Computed values

According to r2SCAN, an Sr atom inserted into amorphous Si2N2O (q = 0, average of the lowest-energy sites of the cells) (remark: this method missed its lab check; a learned potential made the glass; the guest binds to a flaw of the glass in some cells) has a distance from Sr to its nearest atom of 2.39 Å.

At the HSE06 on r2SCAN geometries level, an O atom (bonded to 4 Zn at 1.92 to 2.01 Å) in indium zinc oxide (amorphous, 1 In per 5 Zn) (sample 5, generated by quenching, no defect introduced) (remark: such values missed their lab check; a learned potential made the glass) shows a quadrupole coupling C_Q of ¹⁷O of 2.00 MHz.